Calculated properties

rev-vdW-DF2 gives one Ru atom on free-standing pristine monolayer 1H-NbS2 (where it lands) a Bader partial charge of ruthenium of 0.10 e, a local magnetic moment on the Ru atom from Hirshfeld partitioning of 0.00 Bohr magnetons, a spin moment of the whole cell (N↑ − N↓) of 0 Bohr magnetons, a d_min(Ru–S) of 2.21 angstrom and a d_min(Ru–Nb) of 2.67 angstrom. r2SCAN on r2SCAN+rVV10 geometries gives a surface Ru atom (bonded to 6 Al and 4 Ru, and to O and C of the adsorbate; 0.1 Å above the adsorbate-free surface's top heavy atom; one of 2 alike) beside intact adsorbed CoCp(CO)2 on RuAl(110) (clean surface) (coverage 1.00 per nm²) a ground-state Bader charge of Ru of -1.39 e and an atoms-in-molecules (AIM) charge on Ru with the core vacancy present and its charge counted of -1.28 e.